- orthorhombic CdGeLi₂Se₂Te₂ (Ama2): PET-OMAD-S+D3(BJ) (machine-learned potential) highest zone-centre vibration of the computed cell 434.8 cm⁻¹, energy relative to the Fmm2 order 99.11 meV/atom